We ran r2SCAN on N_i at the (011) twin boundary in MnP-type NiSi (most stable interstitial segregation site, A = 0.66 nm² per solute atom) (remark: not checked against measurements) and found that its energy change on segregation from an interstitial site in bulk NiSi (negative if energetically favourable) is -0.25 eV.